Calculated properties

r²SCAN run on Si vacancy with added 4 H near the interface of pseudomorphic Si0.75Ge0.25 on Si(001), 3.4 Å into the Si0.75Ge0.25 from interface 1 (remark: one site in one model; not checked against measurements) finished: binding energy w.r.t. 4 gas-phase H atoms (positive when bound), mid-gap Fermi level of Si0.75Ge0.25 = 11.72 eV, E_b(4 H), free-atom reference, positive if bound, E_F at E_C(Si0.75Ge0.25) = 11.15 eV
HSE run on Si DB backed by three Si atoms near the Si(001)/SiO2 interface, 0.7 Å into the Si from interface 2, total charge -1, reaction: Si-H + H in a bond of the channel → bare Si + H2 (remark: one path at one site in one model; the bonds that change differ from those named; this method missed its lab check) finished: E_a,fwd = 0.84 eV, reverse reaction barrier = 0.99 eV, reaction energy, ΔE = -0.15 eV